Compound	Case	Theory	Remark	Calculated mean position of the lowest majority-spin V d level in the band gap above the VBM [eV]	Calculated bottom of the lowest majority-spin V d level in the gap (above the valence band edge) [eV]	Calculated maximum energy of the lowest majority-spin V d band in the gap relative to the valence band maximum [eV]	Filling of the lowest spin-majority V d state in the bandgap [%]	Share on V of the lowest majority-spin V d level in the gap [%]
4H-SiC (P63mc) with a substitutional V concentration of 1.3×10²¹/cm³ (2.78% of C lattice sites)	ordered neutral dopants, h site next to 4 Si, undoped-host r2SCAN lattice, site symmetry Cs, no SOC	TASK on r2SCAN geometries	not checked against measurements; another form is close in energy, and other methods may prefer it	0.45	0.27	0.61	100	49